compound	symmetry	method	cell volume per atom [Å3/atom]
Ca2PbSnSe4	Cmmm	r2SCAN+rVV10	27.0